DFT results

Compound & Symmetry & Method & Result \\
\hline
monoclinic MnFeCo$_2$P$_2$ & P2$_1$/m & PBE & volume per atom 11 Å³/atom \\
monoclinic VFe$_2$Ir$_3$ & C2/m & r²SCAN & net magnetic moment μ 0.5 μB/atom \\
trigonal ZrTaNbTe$_6$ & P312 & r2SCAN+D4 & enthalpy of formation -0.6 eV per atom \\
cubic Na$_2$MgPdH$_6$ & Fm-3m & r²SCAN & enthalpy of formation -0.2 eV per atom \\